compound; symmetry; case; functional; remark; result
CaScSb; I4/mmm; -; r²SCAN; -; cell volume per atom 27.7 Å³/atom
Cd3ZnSe4; P-43m; Al substituting for Zn, 1 in 4; rMS-RPBEl; doubtful: it includes the strain energy of another functional's geometry; substitution energy E_sub 0.28 eV
ordered BaMgAuSi1.5Ge0.5; C2; -; MS2; doubtful: it includes the strain energy of another functional's geometry; mixing enthalpy with respect to I-4m2 BaMgAuSi2 and I-4m2 BaMgAuGe2 3.732 meV atom⁻¹
ScRhZn4; F-43m; W at the Sc position, site fraction 1/4; r²SCAN; -; "total spin magnetic moment of the cell 3 μ_B; largest local magnetic moment (spin contribution) 1.674 μ_B"
RhPtCuAl; F-43m; Mn at the Cu position, site fraction 1/8; r²SCAN; -; "density of states within about 0.4 eV of the Fermi energy 0.333 states/eV per atom; degree of spin polarisation around EF -2.56 %; total spin magnetic moment of the cell 4.838 μ_B; largest local magnetic moment (spin contribution) 4.028 μ_B"
rhombohedral LaGaO3; R-3c; Sr substituting for La, 1 in 8; r2SCAN+D4; doubtful; "total spin magnetic moment of the cell 0.335 μ_B; largest local magnetic moment (spin contribution) 0.024 μ_B"
TiRu2Ni3Al4; -; (110) thin film, ≈8 Å thick, Al → Si substitution at the outermost Al sites; r²SCAN; -; calculated E_gap 0.00 eV
AgCuNiSn; R-3m; (10-10) surface, 3.8 Å film; HISS; -; electron work function 3.99 eV